First-principles data

## monoclinic Al4TiO8 (C2/m), vanadium at the Ti position, at the chemical potential limit most favorable to the defect
r²SCAN with HSE06 band edges results
midgap formation energy: -0.05 eV

## triclinic Mg4TiN4 (P-1), Ti_{Mg}, Wyckoff position 2i (0.25, 0.74, 0.5), at the chemical potential limit that most favours the defect
r²SCAN with HSE06 band edges results
remark: further charges may be stable
midgap formation energy: -0.45 eV